Compound & Space group & Case & Theory & Remark & Result \\
\hline
Zn replacing Hf near the interface of an amorphous HfO$_2$ layer on amorphous InGaZn$_4$O$_7$ & - & d = 2.5 Å from interface 1 into a-HfO$_2$, local coordination 7 × O & HSE06 & one site in one model; shallow levels aren't counted & stable charge state at the a-InGaZn$_4$O$_7$ VBM 2 e; equilibrium defect charge in the n-type limit, E$_F$ = E$_C$ of amorphous InGaZn$_4$O$_7$ -2 e \\
[Sn(C$_2$H$_4$NO$_2$)$_2$]⁰(aq) & - & distorted pyramidal, with the ion at the apex, singlet, ligand bound by 2 amine N and 2 carboxyl O; ligand, in any protonation state: glycinate & B3LYP-D4/C-PCM with no outer waters & - & harmonic wavenumber of the highest-frequency mode 3561 cm-1 \\
short-circuited CoSi$_2$(001)/Hf$_{0.5}$Zr$_{0.5}$O$_2$(001)/CoSi$_2$(001) capacitor with a ferroelectric Pca2_1 film and Si-terminated electrodes & - & 8 cation planes thick, ordered alloy, fluorite-type CoSi2 strained to fit the film, abrupt single-domain model, polarization counted from cubic fluorite, with 1/2 F added for each outermost cation at its top interface, polarized toward the top interface, at the interface that the polarization points away from & r2SCAN+rVV10 & not checked against measurements; the electrode is strained by up to 5.1% & density of atomic contacts across the interface between film-side Hf and electrode-side Si 11.4 per nm²; min. contact length (film Hf to electrode Si) 3.20 angstrom; mean contact distance between the film's hafnium and the electrode's silicon atoms 3.32 angstrom \\
wurtzite aluminum nitride & P6$_3$mc, No. 186 & N monovacancy adjacent to an O dopant on a N site ($\mathrm{V_{N}}$–$\mathrm{O_{N}}$), charge -2, Cs symmetry, atom: the defect's O, with 3 Al as neighbours & RPBE at r2SCAN's lattice & - & Einstein wavenumber ν̃_E in the stiffest direction with the remaining atoms held fixed 611 cm-1 \\
hydroxylated monoclinic ZrO2(-111), with 4.5 bridging OH per nm² & - & surface Zr atom (bonded to 6 O, and to N of the adsorbate; 1.5 Å below the adsorbate-free surface's top heavy atom) beside intact adsorbed NMe3, coverage 0.75 per nm² & HSE06 ΔSCF on r2SCAN+rVV10 geometries & its lab check passed, but had no case like this; its calibration, in a metal, may not carry over; less sure for a transition metal in a compound & Zr 3d5/2 BE (vs. E$_{vac}$ of the adsorbate-free surface, one-point calibration to experiment) 185.92 eV \\
reaction MoCp(CO)2(NO)* → MoCp(CO)(NO)* + CO* on Mo(110) precovered with 9.1 NH per nm² & - & supercell area of 1.75 nm² & harmonic transition-state theory on optB88-vdW//rev-vdW-DF2 & the same calculation in rev-vdW-DF2 missed its lab check on clean surfaces' barriers; the layer has a lower arrangement that the search missed; the barrier may be too high, as the path starts above the reactants' lowest state; may be too fast, as any rise to the separated fragments isn't counted & lg(k$_{fwd}$/s⁻¹) at 200 °C 0.0; lg(k$_{fwd}$/s⁻¹) at 300 °C 2.4; lg(k$_{fwd}$/s⁻¹) at 400 °C 4.1; log10(s$_r$) at 300 °C, with s$_r$ the reactive sticking coefficient without blocking by the layer 0.0 \\
diamond cubic silicon & - & interstitial Au atom ($\mathrm{Au_{i}}$), q = +1 & PBEsol (partly with r2SCAN force constants) + T-matrix & not checked against measurements; from a small supercell, whose images affect the defect strongly; rough, as an atom is too loosely held to be harmonic & lowest phonon resonance frequency (sharp or broad resonance) in the scattering phase shifts 0.41 THz \\
HfSiO4 & I41/amd & Pt on Hf's site & DD-RSH-CAM & a further charge may be stable & minimum stable charge state -4 e \\
amorphous In-Ga-Zn oxide (In:Ga:Zn = 2:3:1) & - & Ga atom (bonded to 4 O; to 5 O without the defect; 2.56 Å from the defect) at an O vacancy (charge +2; the missing O was bonded to 3 In and 1 Ga; nearest metals In at 2.4 Å, In at 2.4 Å, In at 2.5 Å, Ga at 2.6 Å and Ga at 2.6 Å) & r2SCAN & not checked against measurements; a learned potential made the glass; includes a lasting rearrangement of the glass; without the cell's charged background, about 0.2 eV higher per unit of positive charge; with the core hole its sign may differ & initial-state Ga 1s core-level shift (CLS) from the mean Ga binding energy in the defect-free film -0.01 eV; Ga 1s binding energy shift in the initial-state approximation, relative to the same atom without the defect 0.07 eV \\
anatase TiO2 with 2 Mg for Ti and 4 Sb for Ti in 12 formula units & - & lowest arrangement found, stress-free, space group P-1, the ideal anatase cell's axes a ≤ b & LDA & the same calculation in r2SCAN+rVV10 missed its lab check & soft TO mode frequency for E ∥ a 273 cm-1; soft TO mode frequency for E ∥ b 104 cm-1; soft phonon frequency for polarization along c 389 cm-1; fraction of the a-axis ionic permittivity due to the soft mode 0.27; soft-mode share of the b-axis lattice permittivity 0.19; soft-mode fraction of the ionic dielectric constant along c 0.11 \\
bare GaN(10-10) & - & Si atom (in Cl4Si2; bonded to 2 Cl and Si, and to N of the surface; one of 2 alike) of reacted Si2Cl6 (split into Cl4Si2 (on Ga and N) and 2 × Cl (on Ga)), coverage 1.01 per nm² & r2SCAN ΔSCF on r2SCAN+rVV10 geometries & not checked against measurements; other products may be lower & Si 2p3/2 binding energy minus that of Si bonded to 3 Cl and Si in gaseous Si$_2$Cl$_6$ -1.70 eV; ΔBE_initial-state(Si 2p3/2) vs. Si bonded to 3 Cl and Si in Si$_2$Cl$_6$(g) -0.27 eV; Si 2p3/2 BE shift due to final-state effects (ref. Si bound to 3 Cl and Si in Si$_2$Cl$_6$ vapour) -1.43 eV \\
isolated cobalt adatom on the (111) surface of rhodium subjected to 1.5% tensile biaxial strain & - & - & PBEsol & - & d$_{TS}$(ad–Rh), shortest, lowest-barrier hop 2.27 angstrom; vertical distance above the clean surface's outermost atom at the saddle of the minimum-barrier hop 1.71 angstrom; QTAIM (Bader) charge at the saddle point of the lowest-barrier hop 0.30 e; abs(μ$_{spin}$) on the adatom (Hirshfeld, easiest-hop saddle) 2.17 Bohr magnetons \\
carbon (C) & Fd$\bar{3}$m, No. 227 & substitutional Ca ($\mathrm{Ca_{C}}$), charge-neutral & HSE06 (partly with r2SCAN force constants) + T-matrix and Boltzmann transport & the same calculation in r2SCAN missed its lab check; rough, as its electronic state depends on the k-points & k$_L$ (300 K, defect conc. 1e17 cm⁻³) 2590 W m⁻¹ K⁻¹; phonon thermal conductivity at room temperature and a defect density of 1 × 10¹⁸ cm⁻³ 2370 W m⁻¹ K⁻¹; phonon thermal conductivity at room temperature and a defect density of 1 × 10¹⁹ cm⁻³ 1520 W m⁻¹ K⁻¹; κ$_L$ at room temperature with 1 × 10²⁰ defects/cm³ 562 W m⁻¹ K⁻¹ \\
hexagonal lanthana & P$\bar{3}$m1, No. 164 & Zr dopant on a La site adjacent to a Hf dopant on a La site ($\mathrm{Zr_{La}}$–$\mathrm{Hf_{La}}$), charge +1, spin 1/2, about Cs symmetry, nucleus: O with 1 Zr at 2.07 Å and 3 La at 2.40 to 2.44 Å, 2.07 Å from the atom with the most spin, mean of 2 alike & HSE06 & this charge is never the stable one & ¹⁷O isotropic hyperfine coupling constant -3.09 MHz; ¹⁷O dipolar hyperfine coupling T (A∥ = a$_{iso}$ + 2T) -4.61 MHz; Voronoi spin population of the atom 0.069 electrons; N$_p$↑ − N$_p$↓ in the atom's PAW sphere 0.017 electrons \\
homogeneous gas reaction SiCl(CH$_3$)$_3$ + F → SiCl(CH$_2$)(CH$_3$)$_2$ + HF (abstraction by F) & - & - & PW6B95-D3(BJ) on a saddle from the learned potential OrbMol-v2 & not checked against measurements; DFT didn't confirm this saddle & ΔE$_{el}$(TS) vs. isolated reactants for the S = 1/2 path -4.9 kJ/mol \\
amorphous phase of In-Ga-Zn-O with 2:1:3 cation stoichiometry & - & O atom (bonded to 3 In and 1 Zn; 3.75 Å from the defect) at an O vacancy (charge +2; the missing O was bonded to 2 In and 2 Zn; nearest metals Zn at 2.1 Å, In at 2.3 Å, In at 2.3 Å, Zn at 2.4 Å and Zn at 3.5 Å) & HSE06 on r2SCAN geometries & such values missed their lab check; a learned potential made the glass & oxygen-17 quadrupolar coupling C_Q -2.58 MHz \\